Calculated properties

r2SCAN meta-GGA gives a Ga atom (bonded to 4 O at 1.83 to 1.86 Å) in melt-quenched amorphous InGaZnO4 (quench rate 3 K/ps) (defect-free, quenched sample 1) (remark: such values missed their lab check; a learned potential made the glass) a ⁷¹Ga quadrupole coupling constant (C_Q) of -17.1 MHz and an EFG asymmetry parameter η of 0.24.
LAK on r2SCAN geometries gives a Ga atom (bonded to 5 O at 1.84 to 2.32 Å) in amorphous indium gallium zinc oxide with an atomic ratio of In:Ga:Zn = 1:2:1 (defect-free, quenched sample 3) (remark: such values missed their lab check; a learned potential made the glass) a ⁷¹Ga quadrupole coupling constant (C_Q) of -15.7 MHz.
LAK on r2SCAN geometries gives a Ga atom (bonded to 4 O at 1.80 to 1.93 Å) in non-crystalline In-Ga oxide of metal composition In:Ga = 1:1 (defect-free, quenched sample 2) (remark: such values missed their lab check; a learned potential made the glass; the sign means little, as η is near 1) a ⁷¹Ga quadrupole coupling constant (C_Q) of -22.1 MHz.
LAK on r2SCAN geometries gives a Ga atom (bonded to 4 O; 3.94 Å from the defect) at interstitial H (charge +1; as a hydroxyl; nearest metals Ga at 2.5 Å, Ga at 2.6 Å, In at 2.9 Å, In at 3.3 Å and Zn at 3.5 Å) in amorphous indium gallium zinc oxide with an atomic ratio of In:Ga:Zn = 1:3:2 (remark: such values missed their lab check; a learned potential made the glass) a ⁷¹Ga quadrupole coupling constant (C_Q) of 10.4 MHz.
HSE06 on r2SCAN geometries gives a Ga atom (bonded to 5 O; 3.09 Å from the defect) at an O vacancy holding one H (charge -1; as H on metal; the missing O was bonded to 3 Ga; nearest metals Ga at 1.6 Å, Ga at 1.6 Å, Ga at 2.1 Å, Ga at 3.3 Å and Ga at 3.4 Å) in amorphous Ga2O3 (remark: such values missed their lab check; a learned potential made the glass; metals trap two of the electrons, and in HSE06 such forms are almost never as stable as charge +1; the sign means little, as η is near 1) a ⁷¹Ga quadrupole coupling constant (C_Q) of -10.2 MHz.
LAK on r2SCAN geometries predicts that a Ga atom (bonded to 4 O; 3.41 Å from the defect) at interstitial H (charge +1; as a hydroxyl; nearest metals Zn at 2.2 Å, Zn at 2.4 Å, Zn at 2.5 Å, Ga at 2.7 Å and Zn at 2.9 Å) in non-crystalline Ga-Zn oxide of metal composition Ga:Zn = 2:1 (remark: such values missed their lab check; a learned potential made the glass) has a ⁷¹Ga quadrupole coupling constant (C_Q) of -14.7 MHz.